MoP$_2$ (Cmc2$_1$), Al incorporated on the Mo sublattice (AlMo), 1/12 substitution by r2SCAN → substitution energy 2.68 eV